First-principles data

The etch step (*Ge)GeF3 + HF(g) → *GeH + GeF4(g) (HF breaking the last Ge-Ge back bond; once the site has reacted with 2 HF) on hydrogen-terminated germanium (111) with one Ge-H bond per top-layer atom (1.25 nm² cell) was studied in HSE06-D3(BJ)//r2SCAN+rVV10 with a ωB97M-V cluster correction (remark: r2SCAN+rVV10 missed its lab check on barriers; a barrierless path may exist; other bonds change too), where its activation energy Ea with respect to the adsorbed reactant state equals 2.35 eV and its ΔE‡ measured from the separated reactants equals 1.99 eV.

The reaction BH3(g) + H* → BH2* + H2(g) (exchange with a surface group; the two bonds swap partners) at a surface Si atom on H-passivated Si(001)-(2×1) with +1.5% biaxial in-plane strain (2.44 nm² cell) was studied in ωB97M-V//r2SCAN+rVV10 with a CCSD(T) cluster correction (remark: not checked against measurements; a higher saddle may lie on the way; no saddle was found), where its energy barrier measured from the adsorbed state equals 0.70 eV and its overall energy barrier including desorption (largest rise from any state to a later one) equals 0.70 eV.

The reaction H2O(g) → OH* + H* (dissociative adsorption; OH goes to the Si atom and H to the C atom) at an atom of a step's edge and a top atom bonded to it (bare Si and bare C) on otherwise H-covered 4H-SiC(000-1) with bilayer steps (2.62 nm² cell) was studied in r2SCAN+rVV10 (remark: this method missed its lab check on barriers), where its energy barrier measured from the adsorbed state equals 0.14 eV, its apparent barrier referenced to separated reactants equals -0.86 eV and its activation energy of the reverse reaction equals 3.02 eV.

Within optB88-vdW//r2SCAN+rVV10, the reaction EtSH → C2H5S* + H* (EtSH = ethanethiol) on bare Ru(0001) slab (1.01 nm² cell) (remark: r2SCAN+rVV10 missed its lab check on barriers) is found to have a reaction barrier from the adsorbed state of 0.22 eV and a transition-state energy referenced to the reactants at infinite separation of -1.38 eV.

The reaction [C6H6N]* + Ru(PhEt)(Et-chd) → [C6H6N]Ru(PhEt)* + Et-chd (Ru(PhEt)(Et-chd) = (1-ethyl-1,4-cyclohexadiene)(ethylbenzene)ruthenium) at a full inhibitor layer of aniline (bound by aniline → C6H6N* + ½ H2; 4.5 per nm²), less one molecule per cell, on bare TiN(100) (1.78 nm² cell) was studied in r2SCAN+rVV10 (remark: not checked against measurements; from a constrained structure, not a true saddle; its electronic state is in doubt), where its reaction barrier from the adsorbed state equals 2.35 eV.

The reaction Cl* + H* → HCl(g) (recombinative desorption) at neighbouring atoms of two dimers in one row (Si-Cl and Si-H) on otherwise clean 2×1 Si₀.₅Ge₀.₅(001) (2.46 nm² cell) was studied in HSE06-D3(BJ)//r2SCAN+rVV10 (remark: r2SCAN+rVV10 missed its lab check on barriers; no saddle was found; one random arrangement of the alloy), where its activation barrier equals 2.57 eV.

Within r2SCAN+rVV10, the etch step (*O)2SiF2 + HCl(g) + H2O(g) → (*O)SiClF2 + *OH + H2O(g) (HCl breaking the Si-O back bond, with H2O as the proton's relay; once the site has reacted with 1 HF) on α-cristobalite SiO2(101) with 4.9 single silanols per nm² (1.63 nm² cell) (remark: this method missed its lab check on barriers; a higher saddle may lie on the way; the saddle covers only a later part of the step; the saddle covers only part of the step) is found to have an activation barrier relative to the initial state of 1.01 eV, an energy of the TS referenced to the separated reactants of -0.02 eV and a reverse activation barrier relative to the adsorbed products of 0.36 eV.

The reaction Cl* + BuSH → SBu* + HCl (BuSH = butanethiol) on Cu(100), with half a layer of Cl in fourfold hollows (c(2×2)) (1.01 nm² cell) was studied in optB88-vdW//r2SCAN+rVV10 (remark: r2SCAN+rVV10 missed its lab check on barriers), where its reaction barrier from the adsorbed state equals 1.19 eV and its transition-state energy referenced to the reactants at infinite separation equals 0.66 eV.

The reaction HfCl4 → HfCl3* + Cl* on monoclinic ZrO₂(1̄11), hydroxylated (4.5 bridging OH per nm²) (1.33 nm² cell) was studied in ωB97M-V//r2SCAN+rVV10 (remark: r2SCAN+rVV10 missed its lab check on barriers; an unconfirmed saddle; includes a rearrangement of the surface; the saddle may be that of another motion), where its reaction barrier from the adsorbed state equals 1.39 eV.

The etch step *MoOF3 + *F → MoOF4(g) (the Mo is an adatom, and takes F from the terrace) on Mo(110) with 3.6 F/nm² on the terrace (1.12 nm² cell) was studied in r2SCAN+rVV10 (remark: not checked against measurements; a lower path may exist; other bonds change too; the saddle may be that of another motion), where its activation barrier equals 1.31 eV, its reverse activation barrier relative to the adsorbed products equals 1.07 eV and its overall barrier including desorption (largest rise from any state to a later one) equals 4.79 eV.

The reaction C2H2N3* + H2 → triazole + H* at a full inhibitor layer of 1,2,4-triazole (bound by triazole + OH* → C2H2N3* + H2O; 2.7 per nm²) on amorphous Al₂O₃ with 7.2×10¹⁴ OH/cm² (1.11 nm² cell) was studied in optB88-vdW//r2SCAN+rVV10 (remark: r2SCAN+rVV10 missed its lab check on layers' densities and losses; one patch of a glass that a learned potential made; the slab has a lower form), where its reaction barrier from the adsorbed state equals 2.69 eV, its transition-state energy referenced to the reactants at infinite separation equals 2.62 eV, its adsorbed-product state energy with respect to the isolated reactants equals 1.83 eV, its E(separated products) − E(separated reactants) equals 2.73 eV and its desorption energy E_des of the gas-phase product equals 0.90 eV.

The reaction Mg(C5H5)2(g) + H* → MgC5H5* + C5H6(g) (exchange with a surface group; the molecule's C atom bonds to the surface group's H atom, and the rest of the molecule stays on the surface) at a surface N adatom on H-terminated GaN(0001)-(2×2) with N adatoms (1.05 nm² cell) was studied in rev-vdW-DF2//r2SCAN+rVV10 (remark: not checked against measurements; the saddle covers only part of the step), where its energy barrier measured from the adsorbed state equals 1.44 eV, its apparent barrier referenced to separated reactants equals 0.63 eV, its reverse barrier (from the adsorbed state) equals 0.65 eV and its overall energy barrier including desorption (largest rise from any state to a later one) equals 1.44 eV.

Within rev-vdW-DF2//r2SCAN+rVV10, the reaction O-H* + Zr(NMe2)4 → O-Zr(NMe2)3* + HNMe2 (first ligand exchange) on amorphous Ta2O5 with 4.7 OH per nm² (1.27 nm² cell) (remark: r2SCAN+rVV10 missed its lab check on barriers; a barrierless path may exist; a lower path may exist; one patch of a glass that a learned potential made) is found to have an energy barrier measured from the adsorbed state of 0.05 eV, an apparent barrier referenced to separated reactants of -1.37 eV and an Ea,rev (from adsorbed products) of 0.54 eV.

The reaction FC6H4NH2 → FC6H4NH2* (which only swaps a proton with the surface) on amorphous HfO₂ with 6.7×10¹⁴ OH/cm² (1.19 nm² cell) was studied in ωB97M-V//r2SCAN+rVV10 (remark: r2SCAN+rVV10 missed its lab check on barriers; a lower path may exist; one patch of a glass that a learned potential made; the saddle may be that of another motion; the step only swaps a proton, and leaves the molecule whole), where its reaction barrier from the adsorbed state equals 1.24 eV and its transition-state energy referenced to the reactants at infinite separation equals -0.27 eV.

The reaction N-H* + AlHMe2 → N-AlHMe* + CH4 (AlHMe2 = hydridodimethylaluminium) on amorphous Si₃N₄ with 4.3×10¹⁴ cm⁻² NH₂ and 4.3×10¹⁴ cm⁻² NH (1.16 nm² cell) was studied in optB88-vdW//r2SCAN+rVV10 (remark: r2SCAN+rVV10 missed its lab check on barriers; a higher saddle may lie on the way; its edge-sharing tetrahedra may be unusually reactive; one patch of a glass that a learned potential made; the slab has a lower form), where its reaction barrier from the adsorbed state equals 1.21 eV and its transition-state energy referenced to the reactants at infinite separation equals -0.63 eV.

Within r2SCAN+rVV10, the etch step HBr(g) → Br (on 1 Ga) + H (on 1 O) (HBr splitting its H-Br bond, starting over Zn and O) on OH-covered amorphous InGaZnO₄ (6.9 nm⁻²) (1.16 nm² cell) (remark: not checked against measurements; no saddle was found; one patch of a glass that a learned potential made; the surface is metastable, as it has a lower form) is found to have an activation barrier relative to the initial state of 0.00 eV.

The reaction ZrCp(NMe2)3 → C11H22N3Zr* + H* (by C-H scission; ZrCp(NMe2)3 = (cyclopentadienyl)tris(dimethylamido)zirconium) on bare W(110) slab (1.13 nm² cell) was studied in r2SCAN+rVV10 (remark: this method missed its lab check on barriers; crowded by its periodic images; the adsorbed molecule has a nearly broken bond), where its reaction barrier from the adsorbed state equals 0.79 eV.

The etch step HCl(g) → Cl (on 1 Zn) + H (on 1 O) (HCl splitting its H-Cl bond, starting over Zn and O) on clean wurtzite ZnO(101̄0) surface (1.34 nm² cell) was studied in r2SCAN+rVV10 (remark: not checked against measurements; no saddle was found), where its energy barrier measured from the path's initial state equals 0.00 eV.